DFT results

Within DFT (r2SCAN), CsTlF₂ in C2/m is found to have a r2SCAN gap without SOC of 4.13 eV.
Within r²SCAN+rVV10 shifted to the HSE06 gap, K₂CeScTe₄ in P2/m is found to have an index of refraction at 589 nm for light polarized perpendicular to the ab-plane of 2.45, a refractive index at 589 nm for light polarized along b of 2.71 and a refractive index along the a axis at 589 nm of 2.74.
Sr4As2Se in Fd-3m was studied in r²SCAN + SOC, where its valence-band spin-splitting energy equals 0.00 meV, its spin-splitting parameter α of the valence band equals 0.00 eV Å, its spin splitting of the conduction band equals 0.00 meV and its spin-splitting coefficient αCB equals 0.00 eV Å.
strontium cobaltite in Cmc2₁ was studied in hybrid DFT (HSE06), where its calculated Eg (one spin channel) equals 2.00 eV.
Within r²SCAN+rVV10, Rb₂TbErTe₄ in P2/m is found to have a volume of 36.5 Å3/atom.
Within DFT (r2SCAN), Hf3Ni2Ru in P4/mmm is found to have an electric field gradient (EFG) Vzz at nickel nuclei of -0.40 ×10²¹ V/m², an asymmetry parameter of the electric field gradient at Ni of 0.00, a magnitude of the Ni quadrupole coupling constant of 1.58 MHz, a highest-frequency Ni NQR line of 0.788 MHz, an electric field gradient (EFG) Vzz at ruthenium nuclei of 1.34 ×10²¹ V/m² and an asymmetry parameter of the electric field gradient at Ru of 0.00.
Within r²SCAN+rVV10, AgSe₂O₅ in C2/c is found to have a bulk modulus B of 27 GPa.
Li₈RhO₆ in R3̄ was studied in DFT (r2SCAN), where its hole effective mass in the ab plane equals 5.6 m0 and its hole effective mass along c equals 3.2 m0.
Sn₆SbAs₂Te₃ in C2/m was studied in r²SCAN+rVV10, where its bare intraband plasma frequency ħω_p equals 5.54 eV, its minimum principal-axis bare plasma energy ħω_p,min equals 5.08 eV, its energy of the lowest plasmon mode equals 15.32 eV, its −Re(ε)/Im(ε) at a wavelength of 633 nm equals 0.62, its solar-weighted absorptance of an optically thick sample equals 28 % and its T_lum (film thickness 10 nm) equals 12 %.
BaAg2HfF8 in P2/m was studied in DFT (r2SCAN), where its bulk modulus B equals 41 GPa.
Ca₂PdAl₁₂ in P4/nbm was studied in DFT (r2SCAN), where its Ca-3d N(EF) per eV per Ca atom equals 0.29, its Pd-4d N(EF) per eV per Pd atom equals 0.055 and its Al-3p N(EF) per eV per Al atom equals 0.25.
Within r²SCAN+rVV10, zirconium diselenide in P6₃/mmc is found to have a first-neighbor distance r(Zr–Se) of 2.68 Å.
Within r²SCAN shifted to the HSE06 gap, LiScIn₄S₈ in R3m is found to have an ordinary refractive index at 589 nm of 2.71 and a refractive index n in the crystallographic c direction at λ = 589 nm of 2.74.
Rh4Sn3Si in Pm was studied in DFT (r2SCAN), where its absorptive part of the interband relative permittivity at 0.5 eV equals 27, its absorptive part of the interband relative permittivity at 0.75 eV equals 14, its absorptive part of the interband relative permittivity at 1 eV equals 15, its absorptive part of the interband relative permittivity at 1.25 eV equals 24, its absorptive part of the interband relative permittivity at 1.5 eV equals 21 and its absorptive part of the interband relative permittivity at 2 eV equals 17.
elpasolite Rb₂NaGdF₆ was studied in DFT (r2SCAN), where its mean Bader basin volume V_Bader of Rb equals 26.3 Å^3, its mean Bader basin volume V_Bader of Na equals 7.6 Å^3, its mean Bader basin volume V_Bader of Gd equals 14.2 Å^3 and its mean Bader basin volume V_Bader of F equals 17.0 Å^3.
Sr₂CaZn₂Ge₂ in R3̄m was studied in r²SCAN+rVV10, where its Sr-4d N(EF) per eV per Sr atom equals 0.62, its Ca-3d N(EF) per eV per Ca atom equals 0.23, its Zn-3d N(EF) per eV per Zn atom equals 0.003, its Ge-4s N(EF) per eV per Ge atom equals 0.006 and its Ge-4p N(EF) per eV per Ge atom equals 0.093.